Computed values

We ran optB88-vdW on a neutral nitrogen monovacancy (site 3 of 5) in ordered Ga0.4Al0.6N (R3m) (40-atom cell) (remark: doubtful) and found that its net spin magnetization integrated over the cell is 0.121 μB and its largest local spin magnetic moment μ_spin is 0.016 μB.
We ran r²SCAN+D3(BJ) on titanium substituting for niobium in NbSe2Cl2 (P-1) (1 in 6) and found that its net spin magnetization integrated over the cell is 1 μB and its largest local spin magnetic moment μ_spin is 0.469 μB.
When nitrogen substituting for oxygen in Sr3CaIrO6 (R-3c) (1 in 24) is calculated with r²SCAN+D3(BJ)-ATM, the net spin magnetization integrated over the cell is 5 μB and the largest local spin magnetic moment μ_spin is 0.664 μB.
When rhodium substituting for platinum in tetragonal platinum(II) sulfide (1 in 16) is calculated with r2SCAN, the net spin magnetization integrated over the cell is 1 μB and the largest local spin magnetic moment μ_spin is 0.624 μB.
We ran PBEsol on a neutral indium monovacancy in ordered In0.25Al0.75P (Pc) (32-atom cell) (remark: doubtful: the cell, or its vacuum, may be too small for this result) and found that its net spin magnetization integrated over the cell is 1 μB and its largest local spin magnetic moment μ_spin is 0.266 μB.
When iron substituting for zinc in zinc-blende ZnSe (F-43m) (1 in 27) is calculated with PBEsol, the net spin magnetization integrated over the cell is 4 μB and the largest local spin magnetic moment μ_spin is 3.195 μB.
We ran PBEsol on nitrogen substituting for oxygen (site 1 of 2) in NaBaBO3 (C2/m) (1 in 24) and found that its net spin magnetization integrated over the cell is 1 μB and its largest local spin magnetic moment μ_spin is 0.443 μB.
We ran r2SCAN on tungsten substituting for vanadium in MnBiVO5 (P-1) (1 in 4) and found that its net spin magnetization integrated over the cell is 1 μB and its largest local spin magnetic moment μ_spin is 4.287 μB.
We ran TASK on As substituting for S (site 2 of 5) in KB3S5 (P1) (1 in 20) and found that its net spin magnetization integrated over the cell is 1 μB and its largest local spin magnetic moment μ_spin is 0.406 μB.
We ran LDA on chlorine substituting for sulfur (site 2 of 10) in CuZn3InS5 (P1) (10% Cl) (remark: doubtful) and found that its net spin magnetization integrated over the cell is 0.447 μB and its largest local spin magnetic moment μ_spin is 0.212 μB.
When a neutral selenium monovacancy in Ba3SSe2 (P-3m1) (24-atom cell) is calculated with TASK, the net spin magnetization integrated over the cell is 0.000 μB and the largest local spin magnetic moment μ_spin is 0.000 μB.
We ran rVV10 on Sn substituting for Bi (site 2 of 4) in alpha-BiI (C2/m) (6.25% Sn) (remark: doubtful: the moment doesn't fit the electron count, so bands are partly filled on this k-mesh) and found that its net spin magnetization integrated over the cell is 0.777 μB and its largest local spin magnetic moment μ_spin is 0.170 μB.
We ran HSE06 on bismuth substituting for titanium in orthorhombic calcium titanate (Pnma) (1 in 8) (remark: doubtful) and found that its net spin magnetization integrated over the cell is 0.500 μB and its largest local spin magnetic moment μ_spin is 0.088 μB.
We ran r²SCAN+D4 on bismuth substituting for zinc in Mg2ZnS2Se (Cmc2_1) (1 in 8) and found that its net spin magnetization integrated over the cell is 1 μB and its largest local spin magnetic moment μ_spin is 0.313 μB.
We ran PBEsol on a neutral F interstitial in W6PCl17 (Imm2) (24-atom cell) (remark: doubtful) and found that its net spin magnetization integrated over the cell is 0.000 μB and its largest local spin magnetic moment μ_spin is 0.000 μB.
When nickel substituting for silicon in orthorhombic zinc silicon nitride (Pna2_1) (1 in 8) is calculated with r2SCAN, the net spin magnetization integrated over the cell is 2 μB and the largest local spin magnetic moment μ_spin is 1.263 μB.
We ran mBJ on magnesium substituting for hafnium in monoclinic hafnium oxide (12.5% Mg) and found that its net spin magnetization integrated over the cell is 2 μB and its largest local spin magnetic moment μ_spin is 0.744 μB.
When silicon substituting for arsenic in Ga4NP2As (P-4m2) (1 in 4) is calculated with LDA (remark: doubtful), the net spin magnetization integrated over the cell is 0.001 μB and the largest local spin magnetic moment μ_spin is 0.000 μB.
When manganese substituting for germanium in GeAs2Te4 (R-3m) (1 in 4) is calculated with LDA, the net spin magnetization integrated over the cell is 5 μB and the largest local spin magnetic moment μ_spin is 3.862 μB.
When chlorine substituting for fluorine (site 1 of 3) in NiBF5 (C2/c) (1 in 20) is calculated with r2SCAN (remark: not the ground state), the net spin magnetization integrated over the cell is 8 μB and the largest local spin magnetic moment μ_spin is 1.771 μB.
When ruthenium substituting for iron in La2FeAlO6 (I4/m) (1 in 4) is calculated with r2SCAN (remark: not the ground state), the net spin magnetization integrated over the cell is 16 μB and the largest local spin magnetic moment μ_spin is 4.021 μB.
When zinc substituting for thallium in CsTlTe (P3m1) (1 in 9) is calculated with RS-DDH (remark: doubtful), the net spin magnetization integrated over the cell is 1 μB.
We ran mBEEF on antimony substituting for tellurium (site 2 of 2) in ordered Ba0.5Sr0.5Te (R3m) (1 in 14) and found that its net spin magnetization integrated over the cell is 0.999 μB.
When lead substituting for lithium (next to 6 Cl) in ordered LiCl0.75Br0.25 (Pm-3m) (1 in 32) is calculated with SCAN, the net spin magnetization integrated over the cell is 1 μB and the largest local spin magnetic moment μ_spin is 0.232 μB.